DFT results

zinc sulfide (ZnS) [P3m1, trigonal], point defect Zn_i; r2SCAN with HSE06 band edges (remark: further charges may be stable); unpaired electrons (charge +2) 0.00; unpaired electrons (charge +1) 1; unpaired electrons (charge 0) 0.00
calcium scandate (CaSc2O4) [Fd-3m, cubic], point defect Sc_i; r2SCAN with HSE06 band edges (remark: further charges may be stable); unpaired electrons (charge +3) 0.00; unpaired electrons (charge +2) 1
tungsten trioxide (WO3) [P-421m, tetragonal], point defect Sb_W; r2SCAN with HSE06 band edges (remark: The perfect crystal gains by a distortion that a defect or a carrier set off in another calculation, so it is probably unstable at 0 K, and these numbers are for the undistorted form); unpaired electrons (charge +2) 1; unpaired electrons (charge +1) 0.00; unpaired electrons (charge 0) 1; unpaired electrons (charge -1) 0.00
AuSeO3 [P-1, triclinic], point defect F_O, lattice site 2i, frac. coords [0.39, 0.06, 0.82]; r2SCAN+rVV10 with HSE06 band edges; unpaired electrons (charge +1) 0.00; unpaired electrons (charge 0) 1; unpaired electrons (charge -1) 0.00
β-Ga2O3 [C2/m], interstitial N; r2SCAN with HSE06 band edges (remark: further charges may be stable); unpaired electrons (charge +3) 0.00; unpaired electrons (charge +2) 1; unpaired electrons (charge +1) 2; unpaired electrons (charge 0) 1; unpaired electrons (charge -1) 0.00
scandium vanadate (ScVO4) [Cmcm, orthorhombic], point defect v_V; r2SCAN with HSE06 band edges (remark: further charges may be stable); unpaired electrons (charge -3) 0.00
lanthanum oxyorthosilicate (La2SiO5) [C2/c, monoclinic], point defect F_O, Wyck. 4e, frac. coords [0, 0.25, 0.25]; r2SCAN with HSE06 band edges; unpaired electrons (charge +1) 0.00; unpaired electrons (charge 0) 1
orthorhombic lead zirconate, point defect Al_Zr; r2SCAN with HSE06 band edges; unpaired electrons (charge 0) 1; unpaired electrons (charge -1) 0.00
wurtzite gallium nitride [P63mc, hexagonal], point defect Au_i; r2SCAN with HSE06 band edges (remark: further charges may be stable); unpaired electrons (charge +1) 0.00; unpaired electrons (charge 0) 1
MgGaF5 [C2221], interstitial F; r2SCAN with HSE06 band edges; unpaired electrons (charge +1) 0.00; unpaired electrons (charge 0) 1; unpaired electrons (charge -1) 0.00
β-calcium tetraborate, point defect V_O, 2a site at (0, 0.78, 0.6); r2SCAN with HSE06 band edges; unpaired electrons (charge +2) 0.00; unpaired electrons (charge 0) 0.00; unpaired electrons (charge -1) 1; unpaired electrons (charge -2) 0.00
ordered Ga0.75Al0.25P [I-42m, tetragonal], point defect O_P; r2SCAN with HSE06 band edges; unpaired electrons (charge +1) 0.00; unpaired electrons (charge 0) 1; unpaired electrons (charge -1) 0.00
Na2Ca3B5O8(SO4)2(OH)2Cl [C2/c], H vacancy; r2SCAN with HSE06 band edges; unpaired electrons (charge +1) 0.00; unpaired electrons (charge 0) 1; unpaired electrons (charge -1) 0.00
Ca6HfO8 [Fm-3m], Al on Hf's site; r2SCAN with HSE06 band edges; unpaired electrons (charge +1) 0.00; unpaired electrons (charge 0) 1; unpaired electrons (charge -1) 0.00
Ba4La3F17 [P1], interstitial F; r2SCAN with HSE06 band edges; unpaired electrons (charge 0) 1; unpaired electrons (charge -1) 0.00
Sr4BiI5 [C2/m, monoclinic], point defect Li_Sr, lattice site 4i, frac. coords [0.5, 0, 0.76]; r2SCAN+rVV10 with HSE06 band edges (remark: further charges may be stable); unpaired electrons (charge 0) 1; unpaired electrons (charge -1) 0.00
YCuSe2 [P2/m], Zr on Y's site, site 1f at 0 0.5 0.5; r2SCAN with HSE06 band edges; unpaired electrons (charge +1) 0.00; unpaired electrons (charge 0) 1
MgB9N [R-3m], N vacancy; r2SCAN with HSE06 band edges (remark: further charges may be stable); unpaired electrons (charge +1) 0.00; unpaired electrons (charge 0) 1
As2SO6 [P21212], Al on As's site; r2SCAN+rVV10 with HSE06 band edges (remark: further charges may be stable); unpaired electrons (charge 0) 0.00; unpaired electrons (charge -1) 1; unpaired electrons (charge -2) 0.00
Bi6HfO8(PO4)2 [C2], Al on Hf's site; r2SCAN with HSE06 band edges; unpaired electrons (charge +1) 0.00; unpaired electrons (charge 0) 1; unpaired electrons (charge -1) 0.00
wurtzite GaP [P63mc], Sn on Ga's site; r2SCAN with HSE06 band edges; unpaired electrons (charge +1) 0.00; unpaired electrons (charge 0) 1; unpaired electrons (charge -1) 0.00
LiTlHPO3 [C2, monoclinic], point defect C_O, 4c lattice site at (0.14, 0.19, 0.27) in reduced coordinates; r2SCAN+rVV10 with HSE06 band edges; unpaired electrons (charge +3) 1; unpaired electrons (charge +2) 0.00; unpaired electrons (charge +1) 1; unpaired electrons (charge 0) 0.00; unpaired electrons (charge -1) 1; unpaired electrons (charge -2) 0.00
scheelite-type strontium molybdate [I41/a, tetragonal], point defect O_i; r2SCAN with HSE06 band edges (remark: further charges may be stable); unpaired electrons (charge +1) 1; unpaired electrons (charge 0) 0.00; unpaired electrons (charge -1) 1; unpaired electrons (charge -2) 0.00
silicon disulfide (SiS2) [P21/c, monoclinic], point defect As_Si; r2SCAN+rVV10 with HSE06 band edges; unpaired electrons (charge +1) 0.00; unpaired electrons (charge 0) 1; unpaired electrons (charge -1) 0.00